DFT results

crystal & space group & case & measured & theory & remark & result \\
\hline
In4Ga2Sb3As3 & Cm & - & - & PET-OMAD-S (machine-learned potential) & - & formation energy per atom -0.13 eV/atom \\
AlInP$_{2}$ & #115 & biaxially strained by -1% in the (001) plane & Al0.5In0.5P (alloy, F-43m): smallest direct gap = 2.61 eV (film, 6e+17 carriers per cm³, p-type cladding layer in laser structure, photoreflectance) & PBEsol & - & calculated minimum direct band gap 1.679 eV \\
Al$_{3}$GaN$_{4}$ & #9 & - & - & SevenNet-0 (machine-learned potential) & - & energy relative to the Pm ordering -0.196 meV atom⁻¹ \\
R8 Ge & R-3 & +0.8% biaxial strain in the (0001) plane & - & GFN1-xTB (tight binding) & doubtful: the average over energy may be far from the value at the Fermi level itself, and can even change the other way & density of states within about 0.2 eV of the Fermi energy 0.087 states/eV per atom \\
Co$_{2}$Mo & #227 & - & - & PBE & - & density of states within about 0.2 eV of the Fermi energy 1.531 states/eV per atom \\
PdPtSe$_{4}$ & #14 & - & - & HSE06@PBE & - & calculated E$_{g}$ 0.75 eV \\
wurtzite AlN & - & biaxially strained by -1.6% in the (10-10) plane & - & r2SCAN+D3(BJ) & - & effective mass of electrons 0.32 mₑ \\
SnVS$_{4}$ & #10 & - & - & rVV10 & - & net spin moment 0.12 μB/atom \\